Relaxed structures from a DFT study of the aqueous equilibrium [Fe(H2O)6]³⁺ + C7H6N2 ⇌ [Fe(C7H6N2)(H2O)5]³⁺ + H2O; ligand, in any protonation state: benzimidazole

They can include metastable forms and fragments. Learned potentials proposed many of the starting structures.

A dissolved species (7 C, 1 Fe, 16 H, 2 N and 5 O atoms, charge +3, sextet), relaxed in B3LYP-D4 in a continuum of water:
31
pbc="F F F"
Fe -1.274 0.386 0.969
C 2.114 0.416 -1.605
C 3.09 -0.229 -2.362
C 3.082 -1.627 -2.328
C 2.136 -2.339 -1.564
C 1.16 -1.686 -0.81
C 1.157 -0.285 -0.842
N 0.338 0.655 -0.211
C 0.794 1.863 -0.578
N 1.836 1.763 -1.402
H 3.821 0.331 -2.947
H 3.828 -2.178 -2.904
H 2.168 -3.431 -1.561
H 0.436 -2.241 -0.215
H 0.372 2.813 -0.253
O -2.93 0.145 2.237
O -1.992 -1.234 -0.09
O -0.241 -0.829 2.262
O -0.843 2.057 2.109
O -2.474 1.597 -0.196
H -2.883 -1.159 -0.473
H -0.737 -1.478 2.791
H -2.843 0.439 3.16
H -0.439 1.903 2.981
H -3.434 1.562 -0.038
H -1.55 2.713 2.236
H 2.338 2.554 -1.807
H -2.345 1.601 -1.161
H -1.931 -2.114 0.322
H 0.607 -1.241 2.021
H -3.364 -0.725 2.258

A dissolved species (7 C, 1 Fe, 18 H, 2 N and 6 O atoms, charge +3, sextet), relaxed in B3LYP-D4 in a continuum of water:
34
pbc="F F F"
Fe -0.761 -1.225 -0.245
C 1.197 2.292 1.152
C 2.066 3.367 0.963
C 2.677 3.46 -0.288
C 2.427 2.512 -1.302
C 1.556 1.44 -1.107
C 0.935 1.34 0.144
N 0.031 0.406 0.66
C -0.227 0.783 1.917
N 0.439 1.894 2.245
H 2.255 4.092 1.756
H 3.367 4.284 -0.486
H 2.929 2.62 -2.266
H 1.369 0.706 -1.889
H -0.896 0.262 2.599
O 1.048 -2.252 0.529
O -1.773 -2.883 -1.005
O 0.558 -1.623 -1.88
O -2.817 -0.397 0.201
O -1.38 0.077 -1.849
O -1.35 -2.084 1.634
H 0.389 2.359 3.151
H 1.303 -2.012 1.437
H 1.023 -3.225 0.511
H -2.622 -3.132 -0.602
H -1.894 -2.935 -1.969
H 1.301 -2.21 -1.659
H 0.198 -1.934 -2.728
H -2.958 0.009 1.074
H -3.538 -1.04 0.093
H -2.289 0.379 -1.678
H -1.344 -0.195 -2.781
H -0.919 -2.919 1.883
H -2.301 -2.213 1.787

A dissolved species (7 C, 1 Fe, 16 H, 2 N and 5 O atoms, charge +3, sextet), relaxed in B3LYP-D4 in a continuum of water:
31
pbc="F F F"
Fe 0.761 -1.432 0.055
C -1.203 2.265 0.81
C -1.814 3.441 0.38
C -1.87 3.645 -1.002
C -1.328 2.71 -1.906
C -0.716 1.534 -1.469
C -0.662 1.318 -0.086
N -0.126 0.271 0.669
C -0.334 0.584 1.956
N -0.968 1.75 2.08
H -2.225 4.163 1.088
H -2.342 4.55 -1.388
H -1.388 2.91 -2.978
H -0.295 0.816 -2.172
H -0.03 -0.028 2.804
O 2.031 -0.413 -1.191
O 1.727 -3.18 -0.597
O -0.425 -2.602 1.269
O 2.148 -1.393 1.592
O -0.548 -1.74 -1.507
H -1.36 -2.362 1.395
H 2.334 -3.626 0.018
H 2.185 -2.158 2.193
H -1.092 -2.547 -1.482
H 2.311 0.497 -0.991
H -0.205 -1.655 -2.414
H 1.191 -3.874 -1.018
H -1.23 2.182 2.967
H -0.393 -3.566 1.138
H 2.797 -0.882 -1.567
H 3.067 -1.179 1.353

A dissolved species (7 C, 1 Fe, 16 H, 2 N and 5 O atoms, charge +3, sextet), relaxed in B3LYP-D4 in a continuum of water:
31
pbc="F F F"
Fe -0.741 0.894 -1.134
C 1.762 -0.743 1.892
C 2.109 -1.756 2.783
C 1.28 -2.881 2.8
C 0.154 -2.98 1.957
C -0.187 -1.961 1.066
C 0.641 -0.831 1.04
N 0.58 0.345 0.287
C 1.617 1.1 0.677
N 2.339 0.492 1.618
H 2.982 -1.671 3.432
H 1.508 -3.701 3.485
H -0.469 -3.875 2.005
H -1.062 -2.038 0.422
H 1.854 2.087 0.282
O -2.34 0.409 0.053
O -0.789 2.863 -0.483
O -2.152 1.482 -2.57
O 0.751 1.454 -2.443
O -0.811 -0.968 -2.019
H 3.173 0.883 2.057
H -2.272 0.427 1.024
H -3.221 0.743 -0.188
H -0.547 3.556 -1.122
H -1.604 3.16 -0.042
H -2.26 2.431 -2.754
H -2.162 1.024 -3.428
H 0.493 1.663 -3.359
H 1.567 0.926 -2.491
H -0.582 -1.027 -2.963
H -1.613 -1.505 -1.886

A dissolved species (7 C, 1 Fe, 16 H, 2 N and 5 O atoms, charge +3, sextet), relaxed in B3LYP-D4 in a continuum of water:
31
pbc="F F F"
Fe 1.44 -0.176 0.774
C -1.299 0.201 -0.638
C -0.923 0.24 -1.987
C -1.945 0.369 -2.929
C -3.298 0.456 -2.548
C -3.682 0.422 -1.205
C -2.657 0.296 -0.269
N -2.669 0.238 1.12
C -1.415 0.12 1.553
N -0.543 0.087 0.533
H 0.122 0.18 -2.287
H -1.687 0.404 -3.99
H -4.065 0.555 -3.319
H -4.727 0.492 -0.9
H -1.145 0.055 2.606
O 3.502 -0.42 1.092
O 1.909 1.478 -0.342
O 1.653 -1.414 -0.86
O 1.463 0.918 2.529
O 1.178 -1.866 1.938
H -3.493 0.279 1.721
H 4.038 -0.752 0.352
H 3.999 0.317 1.489
H 1.274 1.894 -0.951
H 2.785 1.523 -0.763
H 1.976 -2.318 -0.699
H 2.129 -1.074 -1.638
H 1.916 0.534 3.3
H 1.742 1.848 2.471
H 0.459 -2.484 1.719
H 1.967 -2.404 2.127

A dissolved species (7 C, 1 Fe, 16 H, 2 N and 5 O atoms, charge +3, sextet), relaxed in B3LYP-D4 in a continuum of water:
31
pbc="F F F"
Fe -0.518 0.16 1.557
C 0.106 -0.986 -2.495
C 0.748 -0.86 -3.725
C 1.768 0.093 -3.8
C 2.125 0.878 -2.686
C 1.476 0.748 -1.458
C 0.448 -0.201 -1.374
N -0.383 -0.578 -0.315
C -1.179 -1.55 -0.785
N -0.924 -1.816 -2.066
H 0.468 -1.476 -4.581
H 2.302 0.229 -4.743
H 2.931 1.608 -2.786
H 1.76 1.353 -0.598
H -1.943 -2.064 -0.205
O -2.538 0.557 1.367
O -0.67 0.858 3.529
O -0.143 2.111 1.014
O -1.051 -1.681 2.337
O 1.469 -0.183 1.929
H 0.69 2.524 1.3
H -0.267 1.718 3.741
H -2.881 0.841 0.501
H -1.829 -1.72 2.921
H 2.116 -0.317 1.214
H -0.431 0.25 4.25
H 1.912 0.332 2.626
H -1.411 -2.517 -2.625
H -0.35 -2.202 2.767
H -2.95 1.129 2.037
H -0.852 2.764 1.152

A dissolved species (7 C, 1 Fe, 16 H, 2 N and 5 O atoms, charge +3, sextet), relaxed in B3LYP-D4 in a continuum of water:
31
pbc="F F F"
Fe 0.352 -1.582 -0.298
C 0.091 2.372 1.255
C -0.411 3.672 1.236
C -1.291 3.984 0.197
C -1.646 3.031 -0.778
C -1.141 1.73 -0.752
C -0.261 1.407 0.288
N 0.418 0.224 0.596
C 1.145 0.477 1.695
N 0.976 1.73 2.115
H -0.126 4.404 1.994
H -1.712 4.99 0.139
H -2.334 3.318 -1.577
H -1.414 0.999 -1.512
H 1.793 -0.242 2.193
O -1.665 -1.499 -0.714
O -0.111 -2.55 1.467
O 0.831 -0.8 -2.132
O 2.346 -1.955 0.115
O 0.357 -3.47 -1.213
H 0.736 0.146 -2.341
H 2.575 -2.808 0.524
H -0.418 -3.471 1.407
H -2.242 -2.16 -0.294
H -0.383 -3.696 -1.803
H 1.429 2.139 2.933
H -0.686 -2.1 2.111
H 2.975 -1.814 -0.614
H 1.17 -3.764 -1.658
H 0.597 -1.298 -2.935
H -1.949 -1.416 -1.641

A dissolved species with 12 outer waters (7 C, 1 Fe, 40 H, 2 N and 17 O atoms, charge +3, sextet), relaxed in B3LYP-D4 in a continuum of water:
67
pbc="F F F"
Fe 0.502 0.166 -0.306
C 2.502 -1.351 3.214
C 2.656 -2.303 4.224
C 1.787 -3.392 4.191
C 0.803 -3.519 3.186
C 0.654 -2.566 2.18
C 1.523 -1.467 2.202
N 1.633 -0.356 1.365
C 2.626 0.384 1.848
N 3.173 -0.168 2.943
H 3.42 -2.195 4.996
H 1.868 -4.164 4.959
H 0.142 -4.389 3.197
H -0.108 -2.669 1.41
H 2.968 1.325 1.422
O -1.144 -0.203 0.795
O 0.579 2.135 0.247
O -0.749 0.643 -1.882
O 2.21 0.546 -1.362
O 0.497 -1.745 -1.013
H 3.946 0.228 3.475
H -1.167 0.003 1.766
H -2.063 -0.11 0.407
H 0.599 2.822 -0.47
H -0.1 2.441 0.93
H -1.236 1.51 -1.889
H -0.389 0.507 -2.8
H 2.19 1.206 -2.109
H 2.82 -0.194 -1.621
H 0.822 -1.882 -1.958
H -0.377 -2.217 -0.924
O -3.426 2.682 0.411
H -3.643 1.728 0.28
H -4.264 3.129 0.601
O 1.437 -2.042 -3.45
H 2.373 -1.885 -3.209
H 1.135 -1.204 -3.87
O 3.859 -1.439 -2.147
H 4.709 -1.159 -2.521
H 4.08 -2.104 -1.475
O -3.569 0.021 -0.199
H -4.117 -0.737 0.134
H -3.559 -0.059 -1.166
O -1.187 2.91 2.022
H -1.197 2.147 2.637
H -2.039 2.853 1.53
O 2.009 2.347 -3.321
H 1.486 3.048 -2.857
H 2.799 2.777 -3.682
O -2.073 2.994 -1.923
H -2.685 3.108 -2.666
H -2.629 2.998 -1.102
O -1.087 0.454 3.401
H -0.26 0.16 3.815
H -1.795 0.138 3.985
O 0.451 3.921 -1.766
H 0.567 4.866 -1.587
H -0.518 3.773 -1.904
O -4.972 -2.084 0.77
H -5.119 -2.783 0.113
H -4.497 -2.524 1.492
O 0.407 0.386 -4.289
H 1.018 1.15 -4.161
H -0.082 0.554 -5.108
O -1.872 -2.979 -0.806
H -2.504 -2.399 -0.35
H -1.824 -3.774 -0.253

A dissolved species with 12 outer waters (7 C, 1 Fe, 40 H, 2 N and 17 O atoms, charge +3, sextet), relaxed in B3LYP-D4 in a continuum of water:
67
pbc="F F F"
Fe -0.555 -0.124 0.038
C 3 -0.412 -2.373
C 3.964 -1.152 -3.063
C 3.819 -2.538 -3.045
C 2.75 -3.158 -2.36
C 1.789 -2.416 -1.675
C 1.922 -1.021 -1.692
N 1.16 -0.011 -1.106
C 1.755 1.139 -1.424
N 2.847 0.952 -2.176
H 4.789 -0.664 -3.585
H 4.548 -3.159 -3.569
H 2.677 -4.248 -2.367
H 0.974 -2.9 -1.142
H 1.405 2.122 -1.118
O -2.234 -0.363 1.209
O -1.334 -1.589 -1.169
O 0.35 -1.508 1.284
O 0.089 1.403 1.202
O -1.444 1.308 -1.124
H -2.231 -1.428 -1.571
H 0.096 -1.384 2.246
H -2.271 0.029 2.12
H 0.965 1.382 1.686
H -2.187 1.844 -0.73
H -0.539 2.046 1.628
H 3.463 1.705 -2.543
H -1.667 1.126 -2.072
H -1.347 -2.48 -0.721
H 1.357 -1.484 1.273
H -3.124 -0.217 0.788
O -2.235 0.746 3.662
H -3.053 0.727 4.18
H -2.125 1.672 3.335
O -2.149 0.844 -3.695
H -2.486 1.615 -4.178
H -1.468 0.457 -4.27
O 2.98 -1.274 1.426
H 3.415 -1.295 0.56
H 2.968 -0.325 1.694
O -0.215 -1.083 3.856
H -0.961 -0.436 3.892
H -0.514 -1.861 4.35
O -4.562 0.134 -0.018
H -4.398 -0.275 -0.904
H -5.396 -0.234 0.311
O 4.546 2.924 -3.226
H 4.094 3.585 -3.775
H 5.023 3.446 -2.561
O -1.013 -3.792 0.308
H -1.765 -4.027 0.874
H -0.457 -3.199 0.855
O -3.451 2.606 0.065
H -4.054 1.823 0.075
H -3.919 3.311 -0.407
O -3.67 -0.972 -2.332
H -3.284 -0.331 -2.974
H -4.136 -1.641 -2.856
O 1.908 0.363 4.858
H 1.165 -0.228 4.586
H 2.591 -0.229 5.206
O -1.806 2.989 2.219
H -1.667 3.918 2.457
H -2.47 2.976 1.487
O 2.444 1.242 2.383
H 3.009 2.029 2.368
H 2.327 0.995 3.341
